| formula | space group | case | functional | remark | result |
|---|---|---|---|---|---|
| RbMgAuS2 | Cmme | - | SOGGA | without LO-TO splitting | highest optical phonon frequency at Γ 375 cm^-1 |
| silver(III) oxide | Fdd2 | +3% uniaxial strain along [001], other dimensions held | r²SCAN+D4+SOC | - | strain energy 2.914 meV per atom; σ (uniaxial, tension positive) 2.446 GPa |
| Sc3PtO | Pm-3m | - | GGA-PBEsol | - | ΔH_f -1.78 eV/atom |
| ScPt5Si | P4/mmm | - | PET-MAD-S 1.6 (machine-learned potential) | - | arithmetic mean of the Voigt and Reuss shear moduli 79.06 GPa; Hill-averaged Young's modulus 207.6 GPa; C11 281.5 GPa; C12 156.9 GPa; C13 123.5 GPa; C33 296.1 GPa |
| CsRbBr2F2 | I4mm | at 3 GPa | B3LYP+SOC | - | calculated bandgap energy 3.87 eV |
| NaLi2TaSSe3 | Cm | - | GGA-PBEsol | - | arithmetic mean of the Voigt and Reuss shear moduli 4.26 GPa; Hill-averaged Young's modulus 11.11 GPa; maximum zone-centre phonon frequency ω_max of the modelled cell 439.8 cm^-1; formation energy referenced to the R3m phases of Li3TaSSe3 and Na3TaSSe3 -3.984 meV per atom; longitudinal wave velocity of the polycrystalline aggregate 2.234 km s⁻¹ |
| full-Heusler NbFe2Al | - | +1% biaxial strain in the (110) plane | DFT-LDA | - | volume 12.3 A^3/atom |
| B2 ruthenium monosilicide | - | +3.38% shear strain between [110] and [001] | PBEsol+DMFT | - | long-time d-shell moment in the paramagnet (maximum over sites) 0.021 μ_B; largest instantaneous d-electron local moment 1.397 μ_B; quasiparticle mass enhancement 1.059 |